DFT results

Y2AlSi2 (space group C2/m), Zn replacing Si, on 1 of 14 sublattice sites by r2SCAN -> energy of substitution 1.00 eV
TaMoS3Se (space group P3m1), P replacing S (site 1 of 3), on 1 of 12 sublattice sites by r2SCAN+D3(BJ) -> energy of substitution 2.24 eV